Simulation summary

crystal; space group; system; functional; Sn IS vs. CaSnO3 or SnO2 [mm/s]; QS(Sn) [mm/s]; principal component of the electric field gradient at the tin site [×10²¹ V/m²]; EFG asymmetry (Sn)
Mn4AlSnC2; P-6m2; 119Sn Mössbauer spectrum; r2SCAN meta-GGA; 2.12; 1.23; -14.9; 0.00